Simulation summary

Formula  Space group  Theory  Result
LiC₂HO₄·H₂O  P1, #1  DFT-r2SCAN  11 component of the elastic stiffness tensor in Voigt notation 38.7 GPa; 12 component of the elastic stiffness tensor in Voigt notation 30.6 GPa; 13 component of the elastic stiffness tensor in Voigt notation 14.4 GPa; 22 component of the elastic stiffness tensor in Voigt notation 107 GPa; 23 component of the elastic stiffness tensor in Voigt notation 30.2 GPa; 33 component of the elastic stiffness tensor in Voigt notation 99.1 GPa
K₂NiS₂  Immm, #71  DFT-r2SCAN  average electron effective mass 0.97 m_0
Sr₂InGaTe₅  Cmc2₁, #36  r2SCAN+rVV10  density ρ 5.63 g/cc
Nb2FePtSn2  I-42d  DFT-r2SCAN  DOS effective mass md* of the conduction band 0.69 m_0; 300 K effective density of conduction-band states NC 1.4e+19 per cm³; energy offset of the second conduction band from the first 0.00 eV; effective hole mass 1.5 m_0; valence band DOS mass 4.9 m_0; valence-band effective DOS at room temperature 2.7e+20 per cm³
Fe₃Ni₂Pd₂  Cmmm, #65  DFT-r2SCAN  Vzz at the Ni nucleus -1.47 ×10²¹ V/m²; quadrupole asymmetry parameter for nickel 0.79; abs(CQ) for Ni 5.76 MHz; highest pure quadrupole resonance frequency of nickel 3.16 MHz; Vzz at the Pd nucleus 3.60 ×10²¹ V/m²; quadrupole asymmetry parameter for palladium 0.23
RbBaBr₃  Pnma, #62  r2SCAN+rVV10  mh* along a 1.6 m_0; hole eff. mass (b direction) 4.9 m_0; hole mass parallel to the c-axis 12 m_0
Nb₂Pt₃S₈  Pbam, #55  DFT-HSE06  theoretical band gap 0.95 eV
MgZn₂(AsO₄)₂  P2₁/c, #14  DFT-r2SCAN  Zn 3d orbital occupancy per atom 9.9; zinc 3d band centre (filled states only, valence band top at zero) -3.89 eV; As 4s orbital occupancy per atom 0.5; arsenic 4s band centre (filled states only, valence band top at zero) -8.57 eV; As 4p orbital occupancy per atom 1.2; arsenic 4p band centre (filled states only, valence band top at zero) -4.67 eV
C₂₅H₃₁O₂Rh  P1, #1  r2SCAN+rVV10  E above hull 138 meV/atom; E_coh 4.81 eV/atom; density ρ 1.57 g/cc
K4CdZnGe2  C2/m  DFT-r2SCAN  Ge 4s orbital occupancy per atom 1.7; germanium 4s band centre (filled states only, valence band top at zero) -7.51 eV; Ge 4p orbital occupancy per atom 4.0; germanium 4p band centre (filled states only, valence band top at zero) -1.28 eV
Cs₂GdYS₄  P-3m1, #164  r2SCAN+rVV10  total magnetic moment per atom 0.00 μB/atom
Mg₆CuSi  Amm2, #38  DFT-r2SCAN  ρλ product along the least favorable axis 14.8 ×10⁻¹⁶ Ω m²
Pd6Pt2Bi  C2/m  DFT-r2SCAN  Pd 4d orbital occupancy per atom 9.3; palladium 4d band centre (filled states only, Fermi level at zero) -2.52 eV; Pt 5d orbital occupancy per atom 9.0; platinum 5d band centre (filled states only, Fermi level at zero) -2.87 eV; Bi 6s orbital occupancy per atom 1.7; bismuth 6s band centre (filled states only, Fermi level at zero) -11.54 eV
Sr₂RhIrAl₄  Amm2, #38  DFT-r2SCAN  plasma energy 4.05 eV; square root of the mean-square Fermi velocity 5.59 ×10⁵ m/s; ρλ 18.4 ×10⁻¹⁶ Ω m²; min. plasma freq. 2.12 eV; maximum plasma frequency 4.99 eV; resistivity × MFP along the best axis 12.7 ×10⁻¹⁶ Ω m²
La₂Y₂Mg  C2/m, #12  DFT-r2SCAN  ε1 at 633 nm -9.5; ε″(633 nm) 19
CaZnGa  Pnma, #62  DFT-r2SCAN  mean atomic volume 20.7 Å3/atom